First-principles data

[r2SCAN meta-GGA] tetragonal Cu5AuZn4 (P4/mmm, #123): ε″ (interband, 0.5 eV) = 66, ε″ (interband, 0.75 eV) = 22, ε″ (interband, 1 eV) = 17, ε″ (interband, 1.25 eV) = 12, ε″ (interband, 1.5 eV) = 7.7, ε″ (interband, 2 eV) = 2.5